DFT results

Crystal	Space group	Functional	Theoretical band gap [eV]
triclinic Mg7PtV8O16	P-1	HSE06 hybrid DFT	1.19